formula, symmetry, system, theory, remark, silver-107 anisotropic hyperfine interaction parameter b (with A∥ = a + 2b) [MHz]
4H-silicon carbide, No. 186, "Ag_Si center, 4H polytype, charge -2, spin 1/2, on the hexagonal site of Si, about C1 symmetry, nucleus: Ag with 4 C at 2.14 to 2.16 Å, part of the defect, 2.15 Å from the atom with the most spin", hybrid DFT (HSE06), "transition-metal guests' couplings missed their lab check; the orbital term is left out, and may be large", -20.5
wurtzite gallium nitride, No. 186, "Ag_Ga center, charge 0, spin 1, about Cs symmetry, nucleus: Ag with 4 N at 2.13 to 2.18 Å, part of the defect, 2.18 Å from the atom with the most spin", r2SCAN on HSE06 geometries, "transition-metal guests' couplings missed their lab check; the orbital term is left out, and may be large", -5.75
zincblende Si0.5Ge0.5, -, "Ag_Si center, an ordered alloy, charge -1, spin 1, about C3v symmetry, nucleus: Ag with 4 Ge at 2.44 to 2.51 Å, part of the defect and with the most spin", PBEsol on HSE06 geometries, "transition-metal guests' couplings missed their lab check; the ground state is unsure; the orbital term is left out, and may be large", 5.86
β-Si3N4, P63/m, "Ag on Si's site, charge +1, spin 2, about Cs symmetry, nucleus: Ag with 4 N at 2.02 to 2.05 Å, part of the defect, 2.03 Å from the atom with the most spin", PBEsol on HSE06 geometries, "transition-metal guests' couplings missed their lab check; the ground state is unsure; the orbital term is left out, and may be large", -2.41